Simulation summary

low-density amorphous InGaZnO<sub>4</sub> (5.53 g/cm³), In atom (bonded to 5 O at 2.09 to 2.24 Å), pristine structure from quench run 2 | HSE06 on r2SCAN geometries (remark: such values missed their lab check, which had only other elements; a learned potential made the glass) | quadrupole coupling constant C_Q of ¹¹⁵In: -224 MHz
amorphous In-Ga-Zn oxide (In:Ga:Zn = 2:1:2), In atom (bonded to 6 O; 3.41 Å from the defect) at interstitial H (charge +1; as a hydroxyl; nearest metals In at 2.6 Å, In at 2.7 Å, Zn at 2.7 Å, Zn at 2.8 Å and Zn at 3.0 Å) | HSE06 on r2SCAN geometries (remark: such values missed their lab check, which had only other elements; a learned potential made the glass) | quadrupole coupling constant C_Q of ¹¹⁵In: 168 MHz
non-crystalline In-Zn oxide of metal composition In:Zn = 1:1, In atom (bonded to 5 O and 1 H; to 5 O without the defect; 1.88 Å from the defect) at interstitial H (charge -1; as H on metal; nearest metals Zn at 1.7 Å, In at 1.9 Å, Zn at 2.5 Å, Zn at 3.2 Å and In at 3.3 Å) | DFT-r2SCAN (remark: such values missed their lab check, which had only other elements; a learned potential made the glass; usually not the lowest form at this charge) | quadrupole coupling constant C_Q of ¹¹⁵In: -223 MHz | EFG asymmetry parameter η: 0.51
amorphous In<sub>2</sub>O<sub>3</sub> (a-In<sub>2</sub>O<sub>3</sub>), In atom (bonded to 4 O; to 5 O without the defect; 3.42 Å from the defect) at an O vacancy (charge 0; the missing O was bonded to 3 In; nearest metals In at 1.5 Å, In at 2.0 Å, In at 2.3 Å, In at 3.4 Å and In at 3.6 Å) | LAK on r2SCAN geometries (remark: such values missed their lab check, which had only other elements; a learned potential made the glass; it may ionize in a larger cell) | quadrupole coupling constant C_Q of ¹¹⁵In: 263 MHz
amorphous In-Ga-Zn oxide (In:Ga:Zn = 1:2:1), In atom (bonded to 4 O; to 5 O without the defect; 1.78 Å from the defect) at an O vacancy (charge +2; the missing O was bonded to 1 In and 2 Ga; nearest metals In at 1.8 Å, Ga at 2.1 Å, Ga at 2.9 Å, Zn at 3.2 Å and Ga at 3.3 Å) | HSE06 on r2SCAN geometries (remark: such values missed their lab check, which had only other elements; a learned potential made the glass) | quadrupole coupling constant C_Q of ¹¹⁵In: -390 MHz
amorphous In-Ga-Zn-O (In:Ga:Zn = 2:2:1), In atom (with a share of the trapped electrons; neighbours O at 2.15, 2.15, 2.28, 2.40 and 2.59 Å; nearest metal In at 2.90 Å; 2.73 Å from the defect) at interstitial H (charge -1; as a hydroxyl; nearest metals In at 2.6 Å, In at 2.6 Å, In at 2.7 Å, Ga at 2.8 Å and In at 2.8 Å) | LAK on r2SCAN geometries (remark: such values missed their lab check, which had only other elements; a learned potential made the glass; it may ionize in a larger cell; metals trap two of the electrons, and in HSE06 such forms are almost never as stable as charge +1) | quadrupole coupling constant C_Q of ¹¹⁵In: 311 MHz | EFG asymmetry parameter η: 0.12
non-crystalline In-Ga oxide of metal composition In:Ga = 3:1, In atom (bonded to 6 O at 2.11 to 2.24 Å), pristine structure from quench run 4 | r2SCAN with semicore states (remark: such values missed their lab check, which had only other elements; a learned potential made the glass) | quadrupole coupling constant C_Q of ¹¹⁵In: 186 MHz
amorphous In-Ga-Zn-O (In:Ga:Zn = 2:1:1), In atom (bonded to 6 O; 3.84 Å from the defect) at an O vacancy (charge +2; the missing O was bonded to 1 In and 2 Ga; nearest metals In at 2.0 Å, Ga at 2.6 Å, Ga at 2.7 Å, Zn at 3.1 Å and Zn at 3.3 Å) | LAK on r2SCAN geometries (remark: such values missed their lab check, which had only other elements; a learned potential made the glass; the sign means little, as η is near 1) | quadrupole coupling constant C_Q of ¹¹⁵In: 237 MHz